- 2×1-reconstructed Si(001), otherwise H-terminated, reaction PH2C(CH3)3(g) → PH2* + C(CH3)3* (dissociative adsorption) at neighbouring atoms of two dimers in one row (bare Si and bare Si), surface supercell of 2.36 nm²: RPBE//r2SCAN+rVV10 (remark: not checked against measurements) adsorption energy before reaction (negative if bound) -0.66 eV, reaction energy (from the separated reactants to the product) -1.67 eV